DFT results

Ni3Si (Pm-3m, #221), V_Si–N complex, 1 Si and 4 Ni around the N atom, energy to form the vacancy counted, N2 gas as the N source, removed Si placed in a pure Si reservoir
functional: PBEsol on rescaled r2SCAN geometries
remark: not checked against measurements
solution energy without ZPE correction: 4.72 eV
zero-point-corrected dissolution energy (zero-point term from r²SCAN): 4.75 eV